HSE06+D3(BJ) run on NbMoS₃Se [Pm], free-standing 2D crystal, 2 layers finished: density of states within about 0.2 eV of the Fermi level = 0.337 states/eV per atom
LDA run on (010)-oriented Y₂Ni₃B₆ surface [Cmmm], 12.9 Å film finished: density of states within about 0.2 eV of the Fermi level = 0.507 states/eV per atom
r2SCAN run on (110)-oriented Y₂RhPd surface [Fm3̄m], 4.8 Å film (remark: doubtful) finished: density of states within about 0.2 eV of the Fermi level = 0.513 states/eV per atom
v2-sregTM run on CaNiPN [P4/nmm] finished: density of states within about 0.2 eV of the Fermi level = 0.397 states/eV per atom
HSE06 run on SnGe3 [R-3] finished: density of states within about 0.2 eV of the Fermi level = 0.160 states/eV per atom
TM run on In₂AuCoSb₂ [R3̄m] finished: density of states within about 0.2 eV of the Fermi level = 0.469 states/eV per atom
r2SCAN run on (101̄0)-oriented MgNi surface [P6₃/mmc], 8.6 Å film finished: density of states within about 0.2 eV of the Fermi level = 0.633 states/eV per atom
PBEsol run on Y₃AuAl₃Ge₂ [P6̄2m] finished: density of states within about 0.2 eV of the Fermi level = 0.498 states/eV per atom, shear modulus (Hill average) = 46.83 GPa, Young's modulus (Hill average) = 119.9 GPa, elastic constant C11 = 128.9 GPa, elastic constant C12 = 72.61 GPa, elastic constant C13 = 60.41 GPa
r2SCAN run on (0001)-oriented Mn₃Sn surface [P6₃/mmc], 8.5 Å film finished: density of states within about 0.2 eV of the Fermi level = 0.881 states/eV per atom, spin polarisation near the Fermi level = -43.53 %, largest spin moment on one atom = 3.604 μB
HSE06 run on Sc₂ZnGa, (110) slab, about 9 Å thick, with In for the outermost Ga finished: density of states within about 0.2 eV of the Fermi level = 0.601 states/eV per atom
LDA run on (110)-oriented HfIrCoAl surface [F4̄3m], 4.3 Å film finished: density of states within about 0.2 eV of the Fermi level = 0.550 states/eV per atom, largest spin moment on one atom = 0.000 μB
optB88-vdW run on CaScPt₂Ga₂ [P3̄m1] finished: density of states within about 0.2 eV of the Fermi level = 0.568 states/eV per atom
HSE06+D3(BJ) run on HfNbSn₂S₈ [Pm], free-standing 2D crystal, 2 layers finished: density of states within about 0.2 eV of the Fermi level = 0.309 states/eV per atom
PBEsol run on (101)-oriented NaPoSe₂ surface [I4₁/amd], 10.7 Å film finished: density of states within about 0.2 eV of the Fermi level = 0.173 states/eV per atom
HSE06 run on calcium triphosphide (CaP₃), (110) slab, about 11 Å thick, with As for the outermost P finished: density of states within about 0.2 eV of the Fermi level = 0.334 states/eV per atom
BEEF-vdW run on (101)-oriented Ir₂NiO₆ surface [P4₂/mnm], 8.0 Å film finished: density of states within about 0.2 eV of the Fermi level = 0.526 states/eV per atom, spin polarisation near the Fermi level = -10.45 %, largest spin moment on one atom = 0.668 μB